Calculated properties

We ran r2SCAN+rVV10 on C$_5$H$_5$ClN$_4$ [Cmce, No. 64] and found that its nearest-neighbour H–N distance is 1.06 Å, its nearest-neighbour C–H distance is 1.08 Å, its nearest-neighbour C–N distance is 1.31 Å and its nearest-neighbour H–Cl distance is 1.96 Å.
When Ba3ScTi2O9 [P-3m1] is calculated with r2SCAN, the Fermi-level DOS projected onto Ba 5d orbitals (per eV per Ba atom) is 0.033, the Fermi-level DOS projected onto Sc 3d orbitals (per eV per Sc atom) is 0.009, the Fermi-level DOS projected onto Ti 3d orbitals (per eV per Ti atom) is 0.010 and the Fermi-level DOS projected onto O 2p orbitals (per eV per O atom) is 0.54.
We ran HSE06 on Ca$_2$MgO$_6$Rh [C2/m, No. 12] and found that its theoretical lowest direct bandgap is 1.30 eV.
When V2O3F3 [C2] is calculated with r2SCAN+U, the volume is 12.1 Å^3/atom.
When BiCm3O3 [C2/m] is calculated with r2SCAN, the n-type DOS effective mass is 0.27 m₀, the effective DOS N$_c$ (T = 300 K) is 3.4e+18 cm^-3, the spacing of the two lowest conduction bands in the spin channel of the CBM is 0.22 eV, the effective hole mass is 0.33 m₀, the valence-band density-of-states effective mass is 1.9 m₀ and the N$_v$ at 300 K is 6.5e+19 cm^-3.
When CaPtZn [Pnma, No. 62] is calculated with r2SCAN, the DOS(E$_F$) is 0.33 per eV per atom.
We ran r2SCAN on As$_2$Pd$_7$Y [I4/mmm, No. 139] and found that its average Bader volume of Y is 13.3 Å³, its average Bader volume of Pd is 18.1 Å³ and its average Bader volume of As is 14.9 Å³.
We ran r2SCAN on As$_5$Y$_4$Zr [I4/m, No. 87] and found that its volume is 23.6 Å^3/atom.